DFT results

Cu1 I1 O6 Sr1 (space group No. 149), (11-20) slab, 5.1 Å thick layer | r2SCAN | ionization energy 6.34 eV